Within r²SCAN, a pair of substitutional Ni and P atoms on the Cu sublattice of Cu (#225) (108-site cell, d_pair = 4.39 Å, site-to-site distance 4.37 Å, 2 host neighbors in common) is found to have a magnetic moment of Ni of 0.00 μB and a magnetic moment of P of 0.00 μB.